LAK on r2SCAN geometries run on non-crystalline In–Ga–Zn oxide with [In]:[Ga]:[Zn] = 1:1:2, O atom (bonded to 2 Ga and 2 Zn at 1.84 to 2.44 Å), defect-free, melt-quenched sample 5 (remark: such values missed their lab check; a learned potential made the glass) finished: oxygen-17 quadrupolar coupling C_Q = 2.81 MHz
r²SCAN run on TaC (space group Fm-3m, No. 225), interstitial fluorine atom (F_i), minimum-energy configuration, F_C plus kicked-out C, F coordination 6 Ta + 4 C, off-lattice host C finished: F LVM energy (lowest of 3 modes, fixed host) = 33 meV, second-lowest of the three local vibrational mode energies of F (host atoms fixed) = 37 meV, highest F vibrational frequency ħω in the rigid-lattice approximation = 45 meV
HSE06-D3(BJ)//r2SCAN+rVV10 run on H-terminated Si(001)-(2×1) except at the reaction site, reaction Si2H5* + H* → SiH2* + SiH4(g) (elimination from an adsorbed fragment; the group's SiH3 leaves with the other site's H) at neighbouring atoms of two dimers in one row (Ge-Si2H5 and Ge-H), 2.36 nm² surface cell (remark: not checked against measurements) finished: ΔE_rxn (separated products) = 1.15 eV, ΔE_r to the adsorbed product state, prior to desorption = 0.82 eV, energy needed to release the adsorbed product into the gas phase = 0.33 eV
DD-PBE0 on HSE06 geometries run on α-Al2O3 (space group R-3c, No. 167), arsenic substitutional on oxygen (AsO), charge 0, spin 1/2, about C2 symmetry, nucleus: O with 4 Al at 1.88 to 1.98 Å, 2.77 Å from the atom with the most spin, mean of 2 alike finished: isotropic part of the ¹⁷O hyperfine tensor = -53.6 MHz, uniaxial hyperfine constant b of the oxygen-17 nucleus (A∥ = a + 2b) = -9.10 MHz, nuclear quadrupole coupling constant of ¹⁷O = 2.04 MHz, Voronoi spin population of the atom = 0.069 electrons
transition-state theory on optB88-vdW//r2SCAN+rVV10 run on amorphous Si3N4 with 4.3 NH2 and 4.3 NH per nm², reaction N-H* + MoO2Cl2 → N-MoO2Cl* + HCl at a full inhibitor layer of CF3C2H4SH (bound by CF3C2H4SH + NH2* → C3H4SF3* + NH3; 3.4 per nm²), less one molecule per cell,, 1.16 nm² cell, gas at 10 Pa (remark: not checked against measurements; a lower path may exist; its edge-sharing tetrahedra may be unusually reactive; one patch of a glass that a learned potential made; the reference layer relaxed to a lower form; the slab has a lower form; with estimated vibrations) finished: activation energy of the reaction from the adsorbed state, from the local Arrhenius slope at 400 °C = 1.07 eV, log10 k_fwd (k_fwd in s⁻¹, adsorbed reactant) at 400 °C = 5.2, decadic logarithm of the reverse reaction rate constant, k in s⁻¹, at 400 °C = 11.2, log10 γ (γ = reaction probability per collision) at 400 °C = -6.3
r2SCAN-D4//ωB97X-D3(BJ) run on gas-phase DEA channel Ta(SH) + e⁻ → Ta⁻ + SH (remark: not checked against measurements; a ground state's spin is unsure; an atom's spin-orbit lowering may be too small) finished: thermochemical onset at 0 K = 3.39 eV
LC-ωPBE-D3(BJ)/SMD//B3LYP-D4 run on splitting of the Zn(OH)(H2O)2-OGa(OH)2(H2O) cluster at its Zn-O linkage by HF2⁻ in aqueous medium (model for IGZO, ITO and other In, Ga, Zn or Sn oxides), 3 addl. explicit H2O, 1 M etchant, alt. path (not lowest found), ligand association at the metal first (remark: this method missed its lab check; the metal has fewer neighbors than in many solids, so may react far more easily than its film; the metal may hold too few waters; ωB97M-V's barriers on metals are below measured ones; forms with a further bridge, which can be much lower, were left out) finished: Gibbs free energy barrier at 25 °C (largest rise from the reactants or any preceding minimum) = 27.6 kJ/mol
r2SCAN+rVV10 run on Sb adatom defect on a suspended 1T-SnSe2 monolayer (remark: such values missed their lab check) finished: double donor level (2+/+) above E_v = -0.14 eV, double donor level (2+/+) below E_c = 1.25 eV, vacuum-referenced (+2/+1) charge transition level = -6.48 eV
transition-state theory on rev-vdW-DF2//r2SCAN+rVV10 (no better than guessing on published processes) run on clean Mo(110) vs. amorphous Ta2O5 with 4.7 OH/nm², initial uptake of MoO2Cl2 after the inhibitor pyridine (100 Pa; a full layer wherever it stays), P_prec = 10 Pa (remark: this method missed its lab check on sticking probabilities; first steps on ideal surfaces, not a film's selectivity; one patch of a glass that a learned potential made; the slab has a lower form; this approach missed its lab check on selectivity; uptake on Mo(110) is rough; uptake on Ta2O5 may be too high) finished: decadic logarithm of the uptake rate ratio r(Mo(110))/r(Ta2O5) at 250 °C = -2.4, decadic logarithm of the uptake rate ratio r(Mo(110))/r(Ta2O5) at 400 °C = -2.9, decadic logarithm of the uptake rate ratio r(Mo(110))/r(Ta2O5) at 550 °C = -2.9
rev-vdW-DF2 run on bare Cu(111), band of the symmetric C-H stretch of CH2 bonded to C and S (one mode per cell) at the reacting site after the step EtSH → SEt* + H* (EtSH dissociates at a bond to H), 0.9 nm² cell (remark: the product may have lower forms) finished: ⟨d⟩ of the stretching bonds = 1.104 Å
harmonic transition-state theory on optB88-vdW//rev-vdW-DF2 run on reaction Ru(chd)(CO)3* + O* → Ru(chd)(CO)2* + CO2* on Ru(0001) precovered with 7.5 O per nm², 1.59 nm² cell, chd: 1,3-cyclohexadiene (remark: the same calculation in rev-vdW-DF2 missed its lab check on clean surfaces' barriers; the barrier may be too low, as DFT didn't follow the whole path; DFT didn't follow the whole path; may be too fast, as any rise to the separated fragments isn't counted) finished: log10 of the forward rate constant in site⁻¹ s⁻¹ at 200 °C and unit coverages = -8.0, log10 of the forward rate constant in site⁻¹ s⁻¹ at 300 °C and unit coverages = -4.3, log10 of the forward rate constant in site⁻¹ s⁻¹ at 400 °C and unit coverages = -1.6
rev-vdW-DF2//r2SCAN+rVV10 run on amorphous SiO2 with a surface Si-CH3 density of 4.1 nm⁻², etch step (*O)3Si(CH3) + HF(g) + NH3(g) → (*O)3SiF + CH4(g) + NH3(g) (HF replacing CH3, with NH3 as the proton's relay), surface Si with pre-reaction bonds to O of 1.61, 1.64 and 1.66 Å and to C of 1.84 Å, of which the 1.84 Å one breaks, lateral cell area 1.45 nm² (remark: not checked against measurements; may include the release of crowding strain; one patch of a glass that a learned potential made; one site of one small amorphous model) finished: energy of the separated products relative to the separated reactants = -1.55 eV, reaction energy before product desorption (relative to isolated reactants) = -1.85 eV, E(both gaseous products desorbed) − E(both adsorbed) = 0.30 eV
rev-vdW-DF2//r2SCAN+rVV10 run on bare W(110), tricarbonyl(trimethylenemethane)ruthenium adsorbed on a full inhibitor layer of ethanol (bound by EtOH → C2H5O* + ½ H2; 6.7 per nm²), 1.48 nm² cell (remark: not checked against measurements) finished: adsorption energy for molecular (undissociated) adsorption, negative if favorable = -0.34 eV
RPBE//rev-vdW-DF2 run on CH2C(CH)N/Mo(111) adsorption system (remark: the same calculation in rev-vdW-DF2 missed its lab check) finished: E_f [CH4(g)/NH3(g)/H2(g) reference] = 3.50 eV
DD-PBE0 on HSE06 geometries run on HfZrO4 (space group Pc, No. 7), copper substitutional on hafnium (CuHf), polar orthorhombic phase, Hf and Zr in alternate (001) planes, charge -1, spin 1, about C1 symmetry, nucleus: Zr with 7 O at 2.04 to 2.28 Å, 3.5 Å from the atom with the most spin (remark: not checked against measurements) finished: C_Q(⁹¹Zr) = -20.7 MHz
HSE06 on r2SCAN geometries run on melt-quenched amorphous InGaZnO4 (quench rate 270 K/ps), Ga atom (bonded to 4 O; 3.78 Å from the defect) at an O vacancy holding two H (charge 0; as two H on metals; the missing O was bonded to 3 Zn; nearest metals Zn at 1.6 Å, Zn at 2.1 Å, Zn at 2.3 Å, Zn at 3.1 Å and In at 3.7 Å) (remark: such values missed their lab check; a learned potential made the glass) finished: nuclear quadrupole coupling constant C_Q of ⁷¹Ga = 27.8 MHz